Calculated properties

compound  symmetry  case  method  remark  result  experiment
Si5CGe4  P1, triclinic  point defect As_Ge (site 4 of 4), substituted fraction x = 1/12  r2SCAN  -  length of lattice vector a 3.788 Å; b 5.269 Å; lattice parameter c 9.993 Å; average distance from the dopant atom to the nearest neighboring atom 2.018 Å; ΔV/V (per-atom volumes) 0.094 %  -
KRuO4 (potassium tetraoxoruthenate(VII))  I41/a, tetragonal  point defect Sr_K, substituted fraction x = 1/4  r2SCAN  -  length of lattice vector a 5.537 Å; lattice parameter c 12.49 Å; mean dopant-site bond length (CN = 8) 2.634 Å; ΔV/V (per-atom volumes) -4.735 %  -
InB5P3As3  Cm, monoclinic  point defect Te_As (next to 3 B and 1 In), substituted fraction x = 1/9  r2SCAN  -  length of lattice vector a 11.14 Å; b 3.309 Å; lattice parameter c 10.74 Å; mean dopant-site bond length (CN = 4) 2.694 Å; ΔV/V (per-atom volumes) 4.774 %  -
MgCu2SiSe4  Pmn21, orthorhombic  point defect B_Si, substituted fraction x = 1/4  r2SCAN  -  length of lattice vector a 7.853 Å; b 6.744 Å; lattice parameter c 6.481 Å; mean dopant-site bond length (CN = 4) 2.090 Å; ΔV/V (per-atom volumes) -2.318 %  -
ordered PtSe1.6Te0.4  P3m1, trigonal  -  r2SCAN+D3(BJ)  -  length of lattice vector a 3.799 Å; lattice parameter c 25.95 Å  -
ordered SrGa1.5Al0.5  P-6m2, hexagonal  -  r2SCAN  -  length of lattice vector a 4.338 Å; lattice parameter c 9.654 Å  -
Ta11Nb  Cmmm  Pb substituting for Ta (site 2 of 5), 3.03% Pb  r2SCAN  -  length of lattice vector a 4.688 Å; b 14.05 Å; lattice parameter c 6.633 Å; mean dopant-site bond length (CN = 8) 2.997 Å; ΔV/V (per-atom volumes) 0.848 %  -
Ca2MgAl3  R-3m, rhombohedral  point defect In_Al, substituted fraction x = 1/24  r2SCAN  -  length of lattice vector a 5.793 Å; lattice parameter c 14.07 Å; mean dopant-site bond length (CN = 6) 2.959 Å; ΔV/V (per-atom volumes) 0.667 %  -
Sc4AsPSb2  P4/mmm, tetragonal  -  r2SCAN  -  length of lattice vector a 3.999 Å; lattice parameter c 5.663 Å; ρ 4.852 g/cm³; average nearest-neighbor distance 2.828 Å; average nearest-neighbor distance around As (CN = 6) 2.829 Å; average nearest-neighbor distance around P (CN = 6) 2.829 Å  -
La2PtNiZn4  Amm2, orthorhombic  -  r2SCAN  -  length of lattice vector a 7.579 Å; b 4.123 Å; lattice parameter c 9.925 Å; ρ 8.493 g/cm³; average nearest-neighbor distance 2.607 Å; average La nearest-neighbor distance 2.731 Å  -
ordered MoS1.5Se0.5  Pmc21, orthorhombic  -  HSE06+D3  -  length of lattice vector a 3.166 Å; b 5.477 Å; lattice parameter c 12.65 Å; ρ 5.558 g/cm³; average nearest-neighbor distance 2.399 Å; average interlayer distance d 6.324 Å  -
ScInO3  R3, rhombohedral  point defect Ge_In (site 1 of 2), substituted fraction x = 1/8  r2SCAN  -  length of lattice vector a 5.459 Å; lattice parameter c 14.53 Å; mean dopant-site bond length (CN = 6) 1.964 Å; ΔV/V (per-atom volumes) -3.025 %  -
TaMoCo5Pt  P1  -  PBEsol  -  length of lattice vector a 6.608 Å; b 6.612 Å; lattice parameter c 6.683 Å; ρ 13.21 g/cm³; average nearest-neighbor distance 2.484 Å; average nearest-neighbor distance around Ta (CN = 12) 2.600 Å  -
CaPd2Sb  Pnma, orthorhombic  -  r2SCAN  -  length of lattice vector a 7.645 Å; b 7.205 Å; lattice parameter c 6.116 Å  -
LiCdBO3  P-6  Ga substituting for Cd, 1 in 6  r2SCAN  -  length of lattice vector a 8.207 Å; lattice parameter c 3.313 Å; mean dopant-site bond length (CN = 5) 1.965 Å; ΔV/V (per-atom volumes) -0.698 %  -
TlCoF6  R-3, rhombohedral  -  r2SCAN  -  length of lattice vector a 5.114 Å; lattice parameter c 14.22 Å  -
FrAu3Se2  P-3m1, trigonal  -  r2SCAN  -  length of lattice vector a 6.481 Å; lattice parameter c 5.333 Å  -
Mg9Si5  P63/m, hexagonal  point defect Cu_Mg (11-fold site), substituted fraction x = 1/18  r2SCAN  -  length of lattice vector a 7.151 Å; lattice parameter c 12.08 Å; mean dopant-site bond length (CN = 11) 3.026 Å; ΔV/V (per-atom volumes) -0.385 %  -
Sr2ZnTe2F2  P-4m2, tetragonal  point defect O_F (site 2 of 2), substituted fraction x = 1/8  r2SCAN  -  length of lattice vector a 4.213 Å; lattice parameter c 9.578 Å; mean dopant-site bond length (CN = 4) 2.362 Å; ΔV/V (per-atom volumes) 1.181 %  -
AlAsO4 (aluminium arsenate)  P21, monoclinic  -  r2SCAN  -  length of lattice vector a 5.067 Å; b 8.560 Å; lattice parameter c 5.186 Å; ρ 2.804 g/cm³; average nearest-neighbor distance 1.677 Å; β (conventional cell) 119.1 deg  AlAsO4 (trigonal, P3121): density 3.36 g/cm³ (293 K, X-ray density)
GaS (gallium monosulfide)  R-3m, rhombohedral  substitutional vanadium on the sulfur site, with 7.14% vanadium  r2SCAN+D3(BJ)  -  length of lattice vector a 3.576 Å; lattice parameter c 22.52 Å; mean dopant-site bond length (CN = 3) 2.744 Å; ΔV/V (per-atom volumes) -3.660 %  -
MnCoGe  P63/mmc  V substituting for Ge, 1 in 12  PBEsol  doubtful  length of lattice vector a 4.018 Å; lattice parameter c 5.001 Å; mean dopant-site bond length (CN = 11) 2.530 Å; ΔV/V (per-atom volumes) -0.579 %  -
ordered Mg0.25Hg0.75Se  P-43m, cubic  -  r2SCAN  -  length of lattice vector a 6.128 Å  -
Y2IrPd3Ga4  P-4m2, tetragonal  -  r2SCAN  -  length of lattice vector a 4.181 Å; lattice parameter c 10.38 Å  -
orthorhombic calcium metagermanate perovskite  -  point defect Te_Ca, substituted fraction x = 1/8  r2SCAN  -  length of lattice vector a 5.323 Å; b 7.483 Å; lattice parameter c 5.305 Å; mean dopant-site bond length (CN = 8) 2.618 Å; ΔV/V (per-atom volumes) 2.000 %  -
InGa3Te3Se  P3m1, trigonal  point defect Hg_Ga (site 1 of 3), substituted fraction x = 1/12  r2SCAN+D3(BJ)  -  length of lattice vector a 4.088 Å; lattice parameter c 16.79 Å; mean dopant-site bond length (CN = 4) 2.734 Å; ΔV/V (per-atom volumes) -0.241 %  -
Ag9Zn2Ga  P4/mmm, tetragonal  point defect Cd_Zn, substituted fraction x = 1/4  r2SCAN  doubtful: the k-mesh, or the interpolation on it, may be too coarse  length of lattice vector a 4.063 Å; lattice parameter c 12.27 Å  -
Hf3NbAl8  R3m  -  r2SCAN  -  length of lattice vector a 5.218 Å; lattice parameter c 25.59 Å  -
Y2RuFeSi2  P-4m2, tetragonal  -  r2SCAN  -  length of lattice vector a 4.128 Å; lattice parameter c 6.484 Å  -
Ni2AuIn  P4/mmm  -  r2SCAN  -  length of lattice vector a 3.999 Å; lattice parameter c 3.593 Å  -
W5S7Se3  -  N substituting for S (site 3 of 7) in a sheet, 1 in 14  PBEsol  -  length of lattice vector a 3.179 Å; b 27.42 Å; geometric thickness (center to center of the outermost atoms) 3.638 Å; mean dopant-site bond length (CN = 3) 1.988 Å; areal strain based on area per atom -0.515 %  -
CrSeBr  -  Sb substituting for Se in a sheet, 1 in 12  HSE06  -  length of lattice vector a 3.600 Å; b 5.076 Å; geometric thickness (center to center of the outermost atoms) 5.822 Å; mean dopant-site bond length (CN = 4) 2.724 Å; areal strain based on area per atom 0.336 %  -